Computed values

Calculations on a Mo1 Ta4(100) slab (I4/m, tetragonal) (7.3 Å film) with r2SCAN yield an electron work function of 4.03 eV.

Calculations on a Ba1 Ga2 Ge2(100) slab (I4/mmm, tetragonal) (8.9 Å film) with r²SCAN+D3(BJ)-ATM yield an electron work function of 3.83 eV.

With HSE06, we obtain for substitutional F on the O site (F$_{O}$) (next to 2 Zr) in Ba3 O9 Ta1 Zr2 (P$\bar{3}$m1, trigonal) (1 in 18) (remark: doubtful: it includes the strain energy of another functional's geometry) a ΔE$_{sub}$ of 1.14 eV.

With HSE06, we obtain for an Ag1 Cd2 Ga1 Se4(100) slab (I$\bar{4}$2m, tetragonal) (15.0 Å film) an E$_{vac}$ − E$_{VBM}$ of 6.48 eV.

Calculations on a Ca1 Mg5 Y4(110) slab (P4/mmm, tetragonal) (10.7 Å film) with PET-OMAD-S (machine-learned potential) yield an E$_{surf}$ of 0.82 J m⁻².

With rVV10, we obtain for Bi1 Mg1 Zn1 (C2/m, monoclinic) a cell volume per atom of 25.2 A^3/atom.

With PET-OMat-S (machine-learned potential), we obtain for Ge1 Nb4 Se8 (F$\bar{4}$3m, cubic) (remark: without LO-TO splitting) a top zone-centre optical mode of 283 cm⁻¹.

Calculations on a neutral C interstitial defect (C$_{i}$) in Nb3 Ru1 (Fm$\bar{3}$m, cubic) (32-atom cell, from the pure elements) with PBEsol yield a formation energy of 0.66 eV.

With MACE-MPA-0 (machine-learned potential), we obtain for Co2 Cu3 Pt4 (C2/m, monoclinic) a compression modulus of 194 GPa.

With HSE06, we obtain for CaYSeS (R3m) (remark: doubtful: it includes the strain energy of another functional's geometry) a formation energy from the elements of -2.15 eV per atom.

Calculations on substitutional Ga on the Zn site (Ga$_{Zn}$) (next to 4 S) in S2 Te3 Zn5 (I$\bar{4}$m2, tetragonal) (1 in 15) with r2SCAN yield a lattice parameter a of 4.173 angstrom, a lattice parameter c of 28.75 angstrom, a ⟨d⟩ from the doped site to its 4 NNs of 2.525 angstrom and a relative change in volume per atom of 1.372 %.

With r2SCAN, we obtain for an Au1 Cu1 Mg1 Y1(110) slab (F$\bar{4}$3m, cubic) (9.5 Å film) a calculated E$_{gap}$ of 0.00 eV.

With r2SCAN, we obtain for substitutional Cd on the Cu site (Cd$_{Cu}$) in Cu4 Ni4 Sr3 (I$\bar{4}$2m, tetragonal) (1 in 12) a lattice parameter a of 7.432 angstrom, a lattice parameter c of 7.430 angstrom, a ⟨d⟩ from the doped site to its 4 NNs of 2.589 angstrom and a relative change in volume per atom of 1.807 %.

With LDA, we obtain for Ga substituting for Zn in Au7Zn (Fm-3m) (1 in 4) (remark: doubtful: it includes the strain energy of another functional's geometry) a ΔE$_{sub}$ of 0.05 eV.

With r²SCAN+D3(BJ)+SOC, we obtain for a 2D sheet of S4 Ta1 W1 (Pmmn, orthorhombic) (2 layers) an energy of cleavage of 0.50 J m⁻².

With HSE06, we obtain for the neutral Au vacancy (V$_{Au}$) in Au1 N1 Pt1 Sr2 (P4/mmm, tetragonal) (30-atom cell) a density of electronic states g(E) within roughly 0.4 eV on either side of the Fermi level of 0.352 states/eV per atom.

Calculations on a Cd1 Se2 Te3 Zn4(010) slab (Cm, monoclinic) (6.3 Å film) with PET-OMAD-S (machine-learned potential) yield an E$_{surf}$ of 0.34 J m⁻².

With HSE06, we obtain for the (11-20) surface of Pt2PdSi4 (R-3m) (9.6 Å film) an electron work function of 4.81 eV.

With HSEsol, we obtain for a C4 Nb1 Ta2 Ti1(110) slab (P4mm, tetragonal) (6.6 Å film) a calculated E$_{gap}$ of 0.00 eV.

Calculations on a calcium carbonate-IIIb(010) slab (P$\bar{1}$, triclinic) (12.1 Å film) with HISS yield a conduction band minimum below the vacuum level of 1.02 eV.

With PBEsol, we obtain for a (001) film of Ni2PtF8 (about 8 Å thick (on the ordered crystal's own axes), with H for the outermost F) a conduction band minimum below the vacuum level of 5.22 eV.

With HSE06, we obtain for substitutional Pt on the Pd site (Pt$_{Pd}$) in half-Heusler ZrPdGe (1 in 16) a calculated max. energy gap near E$_F$ of 0.870 eV and a calculated E$_{gap}$ (HOMO-LUMO) of 0.870 eV.

With r2SCAN, we obtain for a neutral Te vacancy (site 3 of 5) in La4AsTe7 (P-4m2) (24-atom cell) (remark: doubtful) a density of electronic states g(E) within roughly 0.4 eV on either side of the Fermi level of 0.150 states/eV per atom.

With vdW-DF2, we obtain for Mg4 Se1 Sn1 Te4 (Cm, monoclinic) (remark: doubtful: it includes the strain energy of another functional's geometry) a mixing enthalpy with respect to Imm2 Mg$_4$SnTe$_5$ and Imm2 Mg$_4$SnSe$_5$ of 4.786 meV atom⁻¹.

With HISS, we obtain for the (100) surface of Hf2Mo3Ge4 (P21/c) (12.8 Å film) a calculated E$_{gap}$ of 0.00 eV.

With r²SCAN+rVV10, we obtain for a neutral V-on-Ti antisite (site 1 of 2) in Ti3VMn4 (P4/mmm) (32-atom cell, from the pure elements) a formation energy of -0.28 eV.

With HSE06, we obtain for Au3 Y4 Zn1 (P4/mmm, tetragonal) a density of electronic states g(E) within roughly 0.4 eV on either side of the Fermi level of 0.491 states/eV per atom.

With MS-PBEl, we obtain for Nb4VRu3 (Cmmm) (remark: doubtful: it includes the strain energy of another functional's geometry) a formation energy from the elements of -0.29 eV per atom.

Calculations on Sr substituting for Ba in LiBa2RuO6 (Fm-3m) (1 in 8) with BLYP yield a density of electronic states g(E) within roughly 0.4 eV on either side of the Fermi level of 0.551 states/eV per atom, a net magnetic moment of the simulation cell (spin only) of 0.001 μ_B and a largest atomic spin magnetic moment of 0.000 μ_B.

With MS1, we obtain for RbNaPb2As2 (P3m1) a m$_h$* (harmonic average over directions) of 0.370 m_0.

With optPBE-vdW, we obtain for a Co1 Fe1 Ni1(001) slab (Pnma, orthorhombic) (14.9 Å film) a net spin moment of 1.61 μB/atom.

Calculations on a Fe1 Ir2 Ni8(100) slab (C2/m, monoclinic) (12.3 Å film) with HSE06 yield a largest atomic spin magnetic moment of 3.430 μ_B.